Calculated properties

Q: What does r²SCAN with HSE06 band edges give for MgB12C2 (Imma)?
A: The p-type Fermi-level pinning energy relative to the valence band maximum is -0.04 eV and the n-type pinning energy below the conduction band minimum is 0.59 eV.

Task: estimate the r²SCAN result for Sr2YTaO6 (001) (I4/m) (outermost layer YTaO4, subsurface O, from the bulk band edges).
Answer: IP 5.39 eV

Q: What does r²SCAN give for Na3Ca3AlP4 (21-30) (P63mc) (outermost layer Na (out of NaCa), subsurface Ca, Na (out of NaAlP), P, P, Ca, Na, P, AlP (out of NaAlP), Ca (out of NaCa) and NaCa)?
A: The Δz of surface Na (positive away from the slab center) is -0.11 Å.

Task: estimate the r²SCAN+rVV10 result for Cs3SbS3 (210) (P213) (outermost layer Cs, subsurface 2 S).
Answer: electron work function 2.68 eV